Calculated properties

* amorphous ternary oxide containing gallium and zinc in a mole ratio of 1 to 1, O atom (bonded to 3 Ga at 1.86 to 1.89 Å), non-defective cell, melt-quench realization 8: LAK on r2SCAN geometries (remark: such values missed their lab check; a learned potential made the glass) C_Q (e²qQ/h) of ¹⁷O 5.03 MHz